A vacancy of O next to interstitial H in cubic Y2O3 [Ia-3] (charge +1, C1 symmetry) was studied in DFT-r2SCAN (remark: the H fills the vacancy), where its mean H–Y distance (defect H to 3 Y neighbours) equals 2.372 Å and its total spin moment m_spin equals 0 μB.